DFT results

perovskite BaTiO3 with 2 Sr for Ba and 2 Hf for Ti in 8 formula units, one quasi-random cell, stress-free, space group Cm by r2SCAN+rVV10 (remark: not checked against measurements) -> calculated E_gap 2.84 eV